TASK run on a-SiO2/a-InGaZnO4 interface with a nearby oxygen vacancy, interface 2, depth 4.3 Å into a-InGaZnO4, 4 zinc neighbors (remark: one site in one model; shallow levels aren't counted; a nearby site is lower; a lower state of another sort isn't counted; includes a wider rearrangement of the stack; a lower structure may be missing) finished: stable charge with the Fermi level at the VBM of amorphous InGaZnO4 = 2 e, stable charge with the Fermi level at the CBM of amorphous InGaZnO4 = 0.00 e